ScNaBr$_{3}$ (P$\bar{1}$) by HSE06 => theoretical least direct gap 1.18 eV
AuCdCsSe$_{2}$ (Cmme) by r2SCAN+rVV10 => mean Bader basin volume (Cs) 37.5 Å³, mean Bader basin volume (Cd) 19.7 Å³, mean Bader basin volume (Au) 28.0 Å³, mean Bader basin volume (Se) 32.6 Å³
Pt$_{2}$SrBa$_{3}$ (C2/m) by r2SCAN+rVV10 => elastic constant (C46) 3.6 GPa
Al$_{3}$IrBa (Pm$\bar{3}$m) by r²SCAN => states at the Fermi level per eV per atom of its element (Ba 5d) 0.30, states at the Fermi level per eV per atom of its element (Ir 5d) 0.20, states at the Fermi level per eV per atom of its element (Al 3p) 0.10
TlEu(SO4)2 (P2/c) by r²SCAN => volume 15.0 Å³/atom
SrZrF6 (Fm-3m) by r²SCAN => mean electron mass 5.20 m_e
AlCaGeF (P4/nmm) by r²SCAN => energy of formation -1.85 eV/atom
PdMnSr$_{2}$O$_{6}$ (R$\bar{3}$m) by r2SCAN+U => energy above hull 58 meV/atom, density 5.80 g/cm³
GaCu (C2/m) by r²SCAN => states at the Fermi level 0.23 per eV per atom
UK$_{3}$Br$_{6}$ (P2$_{1}$/c) by HSE06 => theoretical least direct gap 3.10 eV
SrCo$_{2}$P$_{2}$O$_{8}$ (P$\bar{1}$) by r2SCAN+U => electrons per atom (filled shells, Co 3d) 7.2, band centre from the valence band top (filled shells, Co 3d) -2.44 eV, electrons per atom (filled shells, P 3p) 1.0, band centre from the valence band top (filled shells, P 3p) -5.58 eV, electrons per atom (filled shells, O 2p) 5.1, band centre from the valence band top (filled shells, O 2p) -3.41 eV
CsTlV2O6 (C2/c) by r²SCAN => mean Bader basin volume (Cs) 34.7 Å³, mean Bader basin volume (Tl) 28.8 Å³, mean Bader basin volume (V) 7.9 Å³, mean Bader basin volume (O) 18.6 Å³